Within r2SCAN+rVV10, the reaction SiH2Cl* → SiH2* + Cl* (decomposition of an adsorbed fragment; the group's Cl moves to a surface Si atom that is three or more bonds from its site, and its Si atom bonds to a surface Si atom that is two bonds from its site) at the two atoms of one dimer (Si-SiH2Cl and Si-Cl) on otherwise clean Si(001)-2×1, strained by −1.5% in its plane (2.29 nm² cell) (remark: a state with two lone dangling bonds may have a lower, spin-polarized form) is found to have an interatomic distance of the newly created Cl-Si bond in the reaction product of 2.08 Å and a Si–Si distance for the bond formed in the reaction, in the product of 2.40 Å.
The ligand transfer F* + BCl3 → Cl* + BFCl2, which hands Cl to a top Si atom (originally bonded to 3 O and 1 F) on amorphous SiO2 with 4.1 F/nm² (1.45 nm² surface cell) was studied in r2SCAN+rVV10 (remark: one patch of a glass that a learned potential made), where its new chlorine–silicon bond length in the product equals 2.01 Å.
Within r2SCAN+rVV10, the reaction F* + MoCl5 → Cl* + MoFCl4 on amorphous Si3N4 with 4.3 F and 4.3 NH per nm² (1.16 nm² cell) (remark: its edge-sharing tetrahedra may be unusually reactive; one patch of a glass that a learned potential made; the slab has a lower form) is found to have an interatomic distance across the newly formed Cl–Si bond in the relaxed product of 2.08 Å.